According to PET-MAD-S 1.6+D3(BJ) (machine-learned potential), 2H-WSSe has a frequency of the lowest Γ-point optical mode (negative values denote imaginary frequencies) of 25.13 cm⁻¹.
Experimentally, MgS (B1, Fm-3m) has a refractive index of 2.271 (at 589 nm). Experimentally, MgS (rock-salt, Fm-3m) has an electronic permittivity of 5.11. At the DFT (PBE) level, MgS (space group P3m1) shows a frequency of the lowest Γ-point optical mode (negative values denote imaginary frequencies) of 35.59 cm⁻¹, a mean clamped-ion dielectric constant of 4.039, a mean long-wavelength refractive index of 2.010 and an optical anisotropy Δn (n_e − n_o) of 0.006.